Computed values

At the r²SCAN+rVV10 level, Ba3GaSe5 in P-1, #2 shows a rigidity modulus of 14 GPa and an elastic modulus of 37 GPa.
At the DFT-r2SCAN level, Sr12GdBi10Cu12ScS36 in Pm, #6 shows a rigidity modulus of 29 GPa and an elastic modulus of 74 GPa.
At the DFT-r2SCAN level, Pt3GeO8 in C2/m, #12 shows a rigidity modulus of 114 GPa and an elastic modulus of 295 GPa.
At the DFT-PBEsol level, Ba2Bi in I4/mmm, #139 shows a rigidity modulus of 14 GPa and an elastic modulus of 36 GPa.
At the r²SCAN+rVV10 level, TlAl3V4O16 in R-3, #148 shows a rigidity modulus of 25 GPa and an elastic modulus of 66 GPa.
At the r²SCAN+rVV10 level, Ti4PdZn in P4/mmm, #123 shows a rigidity modulus of 61 GPa and an elastic modulus of 159 GPa.
At the r²SCAN+rVV10 level, Au (gold) in P4132, #213 shows a rigidity modulus of 6 GPa and an elastic modulus of 17 GPa. In the lab, Au (Fm-3m) shows a Young's modulus of 80 GPa. In the lab, Au (fcc, Fm-3m) shows a shear modulus of 28 GPa (293 K).
According to r²SCAN+rVV10, Mg4TeSe2S in Pmm2, #25 has a rigidity modulus of 17 GPa and an elastic modulus of 45 GPa.